Formula; Space group; System; Theory; Result
InGaSeTe; Fmmm; +2.4% uniaxial strain along [100]; DFT-PBE; "distance from Ga to its farthest first-shell neighbor 2.690 angstrom; mean ε_trans -0.647 %"
Ca₅Ga₂As₆; Pbam, no. 55; +1.2% biaxial strain parallel to (100); DFT-r2SCAN; "distance from Ga to its farthest first-shell neighbor 2.692 angstrom; perpendicular strain ε⊥ along the (100) normal -0.480 %"
ordered Ga₀.₅Al₀.₂₅In₀.₂₅Sb; Pmm2, no. 25; uniaxial strain ε = +4.5% along [010]; DFT-PBE; "distance from Ga to its farthest first-shell neighbor 2.766 angstrom; mean ε_trans -1.174 %"
Ga₂AlAsSb₂; Imm2, no. 44; -; DFT-r2SCAN; distance from Ga to its farthest first-shell neighbor 2.632 angstrom
InGa3O6; Cm; +0.5% biaxial strain in the (001) plane; DFT-PBE; "distance from Ga to its farthest first-shell neighbor 2.153 angstrom; perpendicular strain ε⊥ along the (001) normal -0.305 %"
inverse spinel MgGa₂O₄; Imma, no. 74; uniaxial strain ε = -0.8% along [010]; DFT-r2SCAN; "distance from Ga to its farthest first-shell neighbor 2.008 angstrom; mean ε_trans 0.214 %"
ordered GaSb₀.₅As₀.₅; Pmm2, no. 25; -; DFT-PBE; distance from Ga to its farthest first-shell neighbor 2.692 angstrom
CsGaS2-mC16; C2/c; -2.4% biaxial strain in the (001) plane; DFT-PBE; "distance from Ga to its farthest first-shell neighbor 2.324 angstrom; perpendicular strain ε⊥ along the (001) normal 1.348 %"
Ga2AlAs3; Imm2; +1.6% uniaxial strain along [010]; DFT-PBE; "distance from Ga to its farthest first-shell neighbor 2.506 angstrom; mean ε_trans -0.363 %"
ordered Ga₁.₅Al₀.₅O₃; Cm, no. 8; uniaxial strain ε = -0.75% along [001]; DFT-PBE; "distance from Ga to its farthest first-shell neighbor 2.116 angstrom; mean ε_trans 0.228 %"
Ga₃As₂Sb; Cm, no. 8; uniaxial strain ε = -0.8% along [001]; DFT-PBE; "distance from Ga to its farthest first-shell neighbor 2.654 angstrom; mean ε_trans 0.187 %"
ordered ScIn₀.₅Ga₀.₅O₃; Cm, no. 8; +2.4% biaxial strain parallel to (001); DFT-PBEsol; "distance from Ga to its farthest first-shell neighbor 2.333 angstrom; perpendicular strain ε⊥ along the (001) normal -2.381 %"
ordered Ga₀.₅Al₀.₅N; Pm, no. 6; -0.75% biaxial strain parallel to (100); DFT-PBEsol; "distance from Ga to its farthest first-shell neighbor 2.108 angstrom; perpendicular strain ε⊥ along the (100) normal 0.347 %"
ordered In₀.₅Ga₀.₅Se₀.₂₅Te₀.₇₅; Fmm2, no. 42; at 4.5 gigapascals; DFT-PBE; "distance from Ga to its farthest first-shell neighbor 2.663 angstrom; relative change in volume ΔV/V0 -13.57 %"
Ga₃Al₃P₄As₂; Pmm2, no. 25; uniaxial strain ε = -1% along [010]; DFT-PBE; "distance from Ga to its farthest first-shell neighbor 2.461 angstrom; mean ε_trans 0.226 %"
ordered In₀.₇₅Ga₀.₂₅P₀.₂₅As₀.₇₅; Pmm2, no. 25; -; DFT-PBEsol; distance from Ga to its farthest first-shell neighbor 2.491 angstrom
Ga₂Al₂GeO₈; C2/m, no. 12; uniaxial strain ε = -1% along [001]; DFT-PBEsol; "distance from Ga to its farthest first-shell neighbor 1.876 angstrom; mean ε_trans 0.366 %"
In2Ga3N5; C2; -1% uniaxial strain along [010]; DFT-PBEsol; distance from Ga to its farthest first-shell neighbor 1.968 angstrom
GaAlO3; Cm; -3% biaxial strain in the (001) plane; DFT-PBEsol; "distance from Ga to its farthest first-shell neighbor 2.030 angstrom; perpendicular strain ε⊥ along the (001) normal 2.107 %"
GaAl₂BAs₄; Cm, no. 8; at 2 gigapascals; DFT-PBE; "distance from Ga to its farthest first-shell neighbor 2.496 angstrom; relative change in volume ΔV/V0 -3.642 %"
ordered In₁.₅Ga₁.₅N₂As; Cm, no. 8; +1% biaxial strain parallel to (001); DFT-PBEsol; "distance from Ga to its farthest first-shell neighbor 2.340 angstrom; perpendicular strain ε⊥ along the (001) normal -1.009 %"
ordered In₀.₅Ga₀.₂₅Al₀.₂₅P; Cm, no. 8; -1% biaxial strain parallel to (001); DFT-r2SCAN; "distance from Ga to its farthest first-shell neighbor 2.384 angstrom; perpendicular strain ε⊥ along the (001) normal 0.821 %"
In₂GaSb₂Bi; Imm2, no. 44; uniaxial strain ε = -4.5% along [001]; DFT-PBEsol; "distance from Ga to its farthest first-shell neighbor 2.745 angstrom; mean ε_trans 1.698 %"
GaB₂N₂Sb; Cm, no. 8; at 8 gigapascals; rVV10; "distance from Ga to its farthest first-shell neighbor 2.029 angstrom; relative change in volume ΔV/V0 -24.34 %"
Ga₅AlP₃As₃; Pmm2, no. 25; uniaxial strain ε = +1% along [001]; DFT-PBEsol; "distance from Ga to its farthest first-shell neighbor 2.439 angstrom; mean ε_trans -0.305 %"
ordered CuIn₀.₅Ga₀.₅O₂; C2/m, no. 12; uniaxial strain ε = +2% along [001]; DFT-r2SCAN; "distance from Ga to its farthest first-shell neighbor 2.030 angstrom; mean ε_trans -0.488 %"
Ga₃Al₃NP₅; Cm, no. 8; uniaxial strain ε = +3% along [010]; DFT-PBE; "distance from Ga to its farthest first-shell neighbor 2.423 angstrom; mean ε_trans -0.677 %"
Pd₇Ga₃; C2/m, no. 12; -1% biaxial strain parallel to (001); DFT-r2SCAN; "distance from Ga to its farthest first-shell neighbor 2.987 angstrom; perpendicular strain ε⊥ along the (001) normal 1.227 %"
ordered ScTaAl₁.₅Ga₀.₅Si₂; C2, no. 5; -3% biaxial strain parallel to (001); DFT-PBE; "distance from Ga to its farthest first-shell neighbor 3.326 angstrom; perpendicular strain ε⊥ along the (001) normal 1.952 %"
Sc4GaN5; C2/m; +2% biaxial strain in the (100) plane; DFT-PBE; "distance from Ga to its farthest first-shell neighbor 2.256 angstrom; perpendicular strain ε⊥ along the (100) normal -1.150 %"
ordered YGaAl₀.₅In₀.₅N₃; P1, no. 1; -0.8% biaxial strain parallel to (001); DFT-PBE; "distance from Ga to its farthest first-shell neighbor 2.026 angstrom; perpendicular strain ε⊥ along the (001) normal 0.690 %"
InGaAsSb; Pmm2; +2.4% biaxial strain in the (001) plane; DFT-PBE; "distance from Ga to its farthest first-shell neighbor 2.703 angstrom; perpendicular strain ε⊥ along the (001) normal -2.303 %"